Calculated properties

1. ZrN (P63/mmc), (10-10) surface, 5.5 Å film: PET-OMat-S (machine-learned potential) E_surf 1.5 J/m^2
2. Sr (Im-3m): DFT-r2SCAN DOS near E_F (about ±0.4 eV) 1.267 states/eV per atom
3. InGaO3 (R-3), Zn substituting for Ga, 1 in 8: vdW-DF-C09 (remark: doubtful: it includes the strain energy of another functional's geometry) substitutional energy 2.8 eV
4. Th2Al, slab model of the (101) surface, thickness ≈ 11 Å, Y substituted for the outermost Th: DFT-PBEsol vacuum work function 3.2 eV
5. PdPt3Ge2Si2 (Cc): PET-OMAD-S (machine-learned potential) compression modulus 167 GPa
6. ordered GaAs0.5Sb0.5 (R3m, rhombohedral), substitutional Se impurity at the Sb site (site 2 of 2), on 1 of 8 sublattice sites: DFT-r2SCAN lattice constant a 4.175 Å, cell length c 40.92 Å, average distance from the dopant site to its 4 nearest neighbors 2.586 Å, relative change in mean atomic volume -0.245 %
7. Mo3Ag (P2/m): r2SCAN+SOC DOS near E_F (about ±0.4 eV) 0.728 states/eV per atom
8. Ag2Ti2SiGe (Pmn21): DFT-r2SCAN ΔE_f -0.2 eV/atom